Calculated properties

diamond-cubic Ge (space group Fd-3m), As on Ge's site next to a vacancy of Ge, in its lowest form at each charge
functional: DD-r2SCAN
remark: the spin is unsure
trap level Et − Ev (2-/-): 0.41 eV
pressure coefficient of the energy separation from the VBM up to the (-1/-2) level: -1 meV/GPa
pressure coefficient of EC − ε(-1/-2): 50 meV/GPa

rutile MgF2, Ni in an interstitial position
functional: r2SCAN with HSE06 band edges
remark: a lower state may be missing; less sure for a partly filled d or f shell; the host's gap may be too narrow
trap level Et − Ev (0/+): 7.11 eV
trap depth Ec − Et (0/+): 2.36 eV
trap level Et − Ev (-/0): 8.92 eV
trap depth Ec − Et (-/0): 0.55 eV

monoclinic ordered Ga0.125Al0.875N (space group #8), Ag substituting for Al, ordered alloy, Wyckoff position 2a, coordinated by 4 N at an average distance of 1.90 Å
functional: r2SCAN with HSE06 band edges
remark: less sure for a partly filled d or f shell; the host's gap may be too narrow
trap level Et − Ev (0/+): 1.11 eV
trap depth Ec − Et (0/+): 4.12 eV
trap level Et − Ev (-/0): 1.91 eV
trap depth Ec − Et (-/0): 3.32 eV
trap level Et − Ev (2-/-): 2.68 eV
trap depth Ec − Et (2-/-): 2.55 eV

wurtzite AlN (space group #186), B substituting for Al paired with Ca substituting for Al, lowest-energy configuration for each charge state
functional: r²SCAN
remark: not checked against measurements
trap level Et − Ev (-/0): 1.05 eV
pressure coefficient of the energy separation from the VBM up to the (0/-1) level: -12 meV/GPa
pressure coefficient of EC − ε(0/-1): 54 meV/GPa

F_S in free-standing puckered monolayer SnS
functional: HSE
remark: one charge is never the lowest in HSE06 (negative U); such values missed their lab check
trap level Et − Ev (0/+): 1.69 eV
trap depth Ec − Et (0/+): 0.55 eV
ε(+1/0) vs. vacuum: -3.53 eV
trap level Et − Ev (-/0): 1.47 eV
trap depth Ec − Et (-/0): 0.76 eV
ε(0/-1) vs. vacuum: -3.74 eV

2H-MoTe2, Ge substituting for Mo
functional: G0W0@r2SCAN + r2SCAN+rVV10 relaxation energies
remark: a charge may not be stable; not converged with the cell's size; not checked against measurements
trap level Et − Ev (+/2+): 0.03 eV
trap level Et − Ev (2-/-): 0.97 eV

orthorhombic Si2CN4 (space group #41), Ni in an interstitial position
functional: HSE
remark: a lower state may be missing; less sure for a partly filled d or f shell; the host's gap may be too narrow; this method missed its lab check
trap level Et − Ev (+/2+): 1.45 eV
trap depth Ec − Et (+/2+): 4.34 eV
trap level Et − Ev (0/+): 3.31 eV
trap depth Ec − Et (0/+): 2.47 eV
trap level Et − Ev (-/0): 4.08 eV
trap depth Ec − Et (-/0): 1.70 eV

alpha-Al2O3 (space group #167), C substituting for Al paired with Y substituting for Al, lowest-energy configuration for each charge state
functional: DD-r2SCAN
remark: not checked against measurements
trap level Et − Ev (-/0): 6.18 eV
pressure coefficient of the energy separation from the VBM up to the (0/-1) level: 11 meV/GPa
pressure coefficient of EC − ε(0/-1): 40 meV/GPa

monoclinic ZrO2 (space group #14), N substituting for O paired with Si substituting for Zr, lowest-energy configuration for each charge state
functional: HSE
remark: its two charges lie on unlike sites or axes; not checked against measurements
trap level Et − Ev (-/2+): 2.28 eV
pressure coefficient of the energy separation from the VBM up to the (+2/-1) level: -1 meV/GPa
pressure coefficient of EC − ε(+2/-1): -3 meV/GPa

cubic C (space group #227), substitutional Zn, total spin moment of 3 μB in the +1 charge state and 2 μB in the 0 charge state
functional: DD-r2SCAN
remark: the spin is unsure
trap level Et − Ev (0/+): 1.10 eV
trap depth Ec − Et (0/+): 4.48 eV

added Rh atom in a-Si2N2O, average of the lowest-energy sites of the cells
functional: HSE06 on r2SCAN geometries
remark: not checked against measurements; a learned potential made the glass; the guest binds to a flaw of the glass in some cells
trap level Et − Ev (+/2+): 0.71 eV
trap level Et − Ev (0/+): 1.42 eV
trap level Et − Ev (-/0): 2.39 eV

Zn2SnO4 (space group P4122), Ni on Sn's site
functional: DD-RSH-CAM
remark: less sure for a partly filled d or f shell; the host's gap may be too wide; this method missed its lab check
trap level Et − Ev (2-/-): 3.04 eV
trap depth Ec − Et (2-/-): 1.74 eV

In atom adsorbed on the surface of a freestanding 1T-SnSe2 monolayer
functional: r2SCAN+rVV10
remark: a shallow level, mostly set by the cell's size; depends on the cell's size; such values missed their lab check
trap level Et − Ev (0/+): 0.76 eV
trap depth Ec − Et (0/+): 0.34 eV
ε(+1/0) vs. vacuum: -5.58 eV

bixbyite In2O3 (space group Ia-3), Pd on In's site, on the In site with 6 O neighbours at a mean 2.18 Å, net spin 0 μB at charge +1 and 1 μB at charge 0
functional: r²SCAN
remark: one charge would lose its carrier to a band; this method missed its lab check
trap level Et − Ev (0/+): 1.76 eV
trap depth Ec − Et (0/+): -0.09 eV

tetragonal HfSiO4 (space group #141), Cu substituting for Hf, total spin moment of 3 μB in the 0 charge state and 2 μB in the -1 charge state
functional: DD-r2SCAN
remark: the same atoms are lower as another defect; the spin is unsure
trap level Et − Ev (-/0): 1.67 eV
trap depth Ec − Et (-/0): 6.91 eV

m-HfO2, La substituting for Hf paired with W substituting for Hf, lowest-energy configuration for each charge state
functional: HSE
remark: not checked against measurements
trap level Et − Ev (-/0): 3.73 eV
pressure coefficient of the energy separation from the VBM up to the (0/-1) level: 19 meV/GPa
pressure coefficient of EC − ε(0/-1): -19 meV/GPa

wurtzite GaN, Ca substituting for Ga paired with F substituting for N, lowest-energy configuration for each charge state
functional: DD-r2SCAN
remark: not checked against measurements
trap level Et − Ev (-/+): 3.36 eV
pressure coefficient of the energy separation from the VBM up to the (+1/-1) level: 2 meV/GPa
pressure coefficient of EC − ε(+1/-1): 36 meV/GPa

wurtzite CdSe (space group P63mc), interstitial Pt
functional: HSE
remark: a lower state may be missing; spin-orbit coupling matters here, and is left out; less sure for a partly filled d or f shell; a charge may not be stable; this method missed its lab check
trap level Et − Ev (+/2+): 0.38 eV
trap depth Ec − Et (+/2+): 1.21 eV
trap level Et − Ev (0/+): 0.58 eV
trap depth Ec − Et (0/+): 1.01 eV

diamond cubic Si, substitutional Te paired with C in an interstitial position, total spin moment of 0 μB in the +2 charge state and 1 μB in the +1 charge state
functional: DD-r2SCAN
trap level Et − Ev (+/2+): 0.27 eV
trap depth Ec − Et (+/2+): 0.87 eV

an extra Mo atom in borophosphosilicate glass with three B and two P to 14 Si, mean over cells' lowest sites
functional: DD-PBE0 on r2SCAN geometries
remark: not checked against measurements; the glass is a bond-switching model; an electronic state is unsure; this method may prefer other sites
trap level Et − Ev (0/+): 6.23 eV

HfZrO4 (space group Pc), C on O's site next to Sc on Hf's site, an ordered alloy, in its lowest form at each charge
functional: HSE
remark: the pair may not be bound; its two charges lie on unlike sites or axes; not checked against measurements
trap level Et − Ev (3-/-): 3.48 eV
pressure coefficient of the energy separation from the VBM up to the (-1/-3) level: 12 meV/GPa
pressure coefficient of EC − ε(-1/-3): -1 meV/GPa

rhombohedral LaAlO3 (space group #167), Ni in an interstitial position
functional: HSE
remark: a lower state may be missing; less sure for a partly filled d or f shell; r2SCAN misplaces the host's 4f levels; the host's gap may be too narrow; this method missed its lab check
trap level Et − Ev (+/2+): 2.43 eV
trap depth Ec − Et (+/2+): 3.05 eV
trap level Et − Ev (0/+): 4.90 eV
trap depth Ec − Et (0/+): 0.58 eV

tetragonal ordered Ga0.5Al0.5Sb (space group #115), Na substituting for Al, ordered alloy
functional: r2SCAN+rVV10 with HSE06 band edges
remark: spin-orbit coupling matters here, and is left out; may be too deep; only probably shallow
trap level Et − Ev (-/0): 0.08 eV
trap depth Ec − Et (-/0): 1.01 eV

cubic Sc2O3 (space group Ia-3), N on O's site, net spin 1 μB at charge +2 and 0 μB at charge +1
functional: r²SCAN
remark: this method missed its lab check
trap level Et − Ev (+/2+): 1.08 eV
trap depth Ec − Et (+/2+): 3.35 eV